SrAg2Ge2 (#139) by RPBE (remark: not checked against measurements) → spin-summed Fermi surface area 19.3 Å⁻², average Fermi velocity 8.60 ×10⁵ m/s, density of states at the Fermi level 0.329 states/(eV atom)
amorphous InGaZnO4 of low density (5.53 g/cm³), Ga atom (bonded to 5 O at 1.84 to 2.26 Å), defect-free, quenched sample 8 by HSE06 on r2SCAN geometries (remark: such values missed their lab check; a learned potential made the glass) → ⁷¹Ga quadrupolar coupling constant C_Q -14.7 MHz